amorphous SiO2, one CO2 molecule, at one cell's bottleneck, in a ring of 7 Si and 7 O atoms, centred 2.06 Å from the nearest atom of the undisturbed glass, closest contact C to O 2.55 Å by r²SCAN on r²SCAN+rVV10 geometries (remark: not checked against measurements; a learned potential made the glass) → activation energy for permeation, from the gas phase to the top of the easiest path through the glass 0.93 eV, energy barrier for diffusion along the easiest path through the glass (highest point minus lowest-energy site) 1.10 eV